First-principles data

pyrochlore Lu2Ru2O7 (bands: r2scan, kelvin: 600) was studied in r2SCAN+DMFT on the frontier bands at 600 K, where its instantaneous local magnetic moment along one axis from DMFT on the frontier bands equals 1.97 μ_B.